Simulation summary

Crystal  System  Theory  Remark  Result
a-In–Ga–Zn–O with cation ratio In:Ga:Zn = 1:1:2  O atom (bonded to 2 Ga and 1 Zn; 3.15 Å from the defect) at an O vacancy (charge 0; the missing O was bonded to 1 In and 2 Zn; nearest metals Zn at 1.9 Å, Zn at 2.0 Å, Ga at 2.7 Å, In at 2.7 Å and Zn at 3.5 Å)  LAK on r2SCAN geometries  such values missed their lab check; a learned potential made the glass  ¹⁷O C_Q 4.76 MHz
diamond (C)  O-Be pair (OC–BeC), charge -1, spin 1/2, about Cs symmetry, nucleus: O with 2 C at 1.45 Å and 1 Be at 1.62 Å, part of the defect, 2.07 Å from the atom with the most spin  HSE06  -  smallest-magnitude principal value of the ¹⁷O hyperfine tensor -159 MHz; ¹⁷O HFC principal value A_ii (second largest in magnitude) -159 MHz; ¹⁷O principal hyperfine coupling constant (largest in magnitude) -202 MHz; core-polarisation term of the isotropic ¹⁷O HFCC 9.19 MHz
CF2 on Si(111) terminated by one F atom per surface Si atom  coverage 0.87 per nm², reacted: CF3 (with F from the surface, on Si)  HSE06-D3//r2SCAN+rVV10  not checked against measurements; an idealized termination; other products may be lower  E_ads for reactive adsorption from the gas phase (negative if exothermic) -1.37 eV
RuCl4* on Al-terminated RuAl(100) precovered by C2H5* at 4.7 nm⁻²  1.07 nm² surface supercell  r2SCAN+rVV10//rev-vdW-DF2  the same calculation in rev-vdW-DF2 missed its lab check on clean surfaces; the layer rearranges into a higher form than its reference, and a lower one may exist; may be bound too weakly, as this method favours another spin  adsorbate binding energy (negative = attractive) -4.55 eV; change in adsorbate binding energy from the clean surface (positive = weakened, negative = strengthened) 2.50 eV